First-principles data

crystal, case, functional, remark, shift of the vacuum level by the adsorbate (relative to the adsorbate-free surface) [eV]
"MgO(111) after surface hydroxylation, with 13.1 OH/nm² in bridging positions", "intact adsorbed AlMe2Cl, at a coverage of 1.09/nm²", r2SCAN on r2SCAN+rVV10 geometries, -, 2.21
am-InGaZnO4 with a surface OH concentration of 6.9 per nm², "adsorbed product of the step O-H* + MoO2Cl2 → O-MoO2Cl* + HCl, at a coverage of 0.86/nm²", r2SCAN on r2SCAN+rVV10 geometries, "one small patch, and a learned potential made the glass; the surface is metastable, as it has a lower form; the product may have lower forms", 0.09
clean monoclinic ZrO2(-111) surface, "intact adsorbed HfCp(NMe2)3, at a coverage of 0.75/nm²", r2SCAN on r2SCAN+rVV10 geometries, -, -0.58
amorphous HfO2 bearing 6.7 fluorine atoms per square nanometer, "intact adsorbed pyridine, at a coverage of 0.84/nm²", r2SCAN on r2SCAN+rVV10 geometries, "one small patch, and a learned potential made the glass; the surface is metastable, as it has a lower form", -0.68
fluorine-passivated Si(100)-2×1 surface with a single F on every dimer atom, "reacted AlMe2(OiPr) (turned into C5H13AlFO (with F from the slab, on Si)), at a coverage of 0.85/nm²", r2SCAN on r2SCAN+rVV10 geometries, other products may be lower, -0.97
hydroxylated α-Al2O3(0001) surface with 15.3 bridging OH groups per nm², "reacted SnF4 (split into F3HOSn (with OH from the slab, on O) and F (on Al)), at a coverage of 0.73/nm²", r2SCAN on r2SCAN+rVV10 geometries, other products may be lower, 1.11
am-SiO2 with a surface OH concentration of 4.1 per nm², "adsorbed product of the step O-H* + O-Mo(NtBu)2(NMe2)* → (O)2Mo(NtBu)2* + HNMe2 (earlier: Mo(NtBu)2(NMe2)2 binds at O-H and loses NMe2 as HNMe2), at a coverage of 0.69/nm²", r2SCAN on r2SCAN+rVV10 geometries, "one small patch, and a learned potential made the glass; the surface is metastable, as it has a lower form; the product may have lower forms", -0.57
clean AlN(10-10) slab, "reacted GaMe3 (split into CH3Ga (on Al and N) and 2 × CH3 (on Al)), at a coverage of 1.08/nm²", r2SCAN on r2SCAN+rVV10 geometries, other products may be lower, -0.09
amorphous Si3N4 surface with 4.3 NH2 and 4.3 NH groups per nm², "reacted butanal (inserted into a surface Si-N bond), at a coverage of 0.86/nm²", r2SCAN on r2SCAN+rVV10 geometries, "one small patch, and a learned potential made the glass; the surface is metastable, as it has a lower form; other products may be lower", 0.18
hydroxylated anatase TiO2(001) slab with 4.7 terminally bound OH per nm² of surface, "adsorbed product of the step O-H* + O-Ti(NMe2)3* → (O)2Ti(NMe2)2* + HNMe2 (earlier: Ti(NMe2)4 binds at O-H and loses NMe2 as HNMe2), at a coverage of 0.78/nm²", r2SCAN on r2SCAN+rVV10 geometries, the real surface's full reconstruction is left out; the product may have lower forms, -1.00